First-principles data

Within DFT-r2SCAN, tetragonal AgIn4Mg5 (P4/mmm) is found to have a lattice constant a of 3.282 Å and a lattice constant c of 20.26 Å.
Lu substituting for Y in SrYAuSe3 (Cmcm) (25% Lu) was studied in DFT-HSE06, where its lattice constant a equals 4.134 Å, its lattice constant b equals 13.79 Å, its lattice constant c equals 10.69 Å, its mean distance from the doped site to its 6 nearest neighbours equals 2.873 Å and its change in volume per atom equals -0.325 %.
Within DFT-r2SCAN, Al substituting for Sn in SnSi9 (I-4) (1 in 4) is found to have a lattice constant a of 8.742 Å, a lattice constant c of 5.531 Å, a mean distance from the doped site to its 4 nearest neighbours of 2.454 Å and a change in volume per atom of -0.763 %.
In incorporated on the Ag sublattice (In_Ag) (next to 6 Ag, 2 Ba and 4 Zn) in monoclinic Ag7BaZn5 (Cm) (site fraction 1/14) was studied in DFT-PBEsol, where its lattice constant a equals 10.70 Å, its lattice constant b equals 9.479 Å, its lattice constant c equals 5.168 Å, its mean distance from the doped site to its 12 nearest neighbours equals 2.974 Å and its change in volume per atom equals 1.296 %.
Within DFT-r2SCAN, Co substituting for Cu in stannite Cu2CdSnSe4 (I-42m) (1 in 8) is found to have a lattice constant a of 5.864 Å, a lattice constant c of 11.51 Å, a mean distance from the doped site to its 4 nearest neighbours of 2.417 Å and a change in volume per atom of 0.694 %.
Ge substituting for Si (next to 3 Co, 4 Hf, 1 Nb and 1 Si) in HfNbCoSi2 (C2/m) (1 in 12) was studied in DFT-r2SCAN, where its lattice constant a equals 9.624 Å, its lattice constant b equals 3.834 Å, its lattice constant c equals 9.199 Å, its mean distance from the doped site to its 9 nearest neighbours equals 2.585 Å and its change in volume per atom equals 0.608 %.
Pd substituting for Sn in Sr2SnO4 (P42/ncm) (1 in 4) was studied in DFT-HSE06, where its lattice constant a equals 5.713 Å, its lattice constant c equals 12.46 Å, its mean distance from the doped site to its 6 nearest neighbours equals 2.000 Å and its change in volume per atom equals -2.065 %.
La3Pt9ZnB2 (P-3m1) was studied in DFT-r2SCAN, where its lattice constant a equals 5.795 Å and its lattice constant c equals 9.354 Å.
Bi incorporated on the Si sublattice (Bi_Si) in wurtzite-stannite CdCu2Se4Si (site fraction 1/4) was studied in DFT-r2SCAN, where its lattice constant a equals 8.096 Å, its lattice constant b equals 6.916 Å, its lattice constant c equals 6.647 Å, its mean distance from the doped site to its 4 nearest neighbours equals 2.737 Å and its change in volume per atom equals 3.801 %.
Hf substituting for Ta in TaWGe (P31m) (1 in 9) was studied in DFT-r2SCAN, where its lattice constant a equals 7.064 Å, its lattice constant c equals 3.337 Å, its mean distance from the doped site to its 13 nearest neighbours equals 2.959 Å and its change in volume per atom equals 0.683 %.
Ni incorporated on the Li sublattice (Ni_Li) (site 2 of 2) in monoclinic AlGa2Li3O6 (C2/m) (site fraction 1/12) was studied in DFT-r2SCAN, where its lattice constant a equals 5.023 Å, its lattice constant b equals 8.603 Å, its lattice constant c equals 5.150 Å, its mean distance from the doped site to its 6 nearest neighbours equals 2.194 Å and its change in volume per atom equals 1.583 %.
P incorporated on the N sublattice (P_N) (next to 3 Ca, 2 Hf and 1 Ta) in monoclinic Ca2HfN4Ta (P2/m) (site fraction 1/16) was studied in DFT-r2SCAN, where its lattice constant a equals 5.637 Å, its lattice constant b equals 3.251 Å, its lattice constant c equals 5.934 Å, its mean distance from the doped site to its 6 nearest neighbours equals 2.489 Å and its change in volume per atom equals 3.619 %.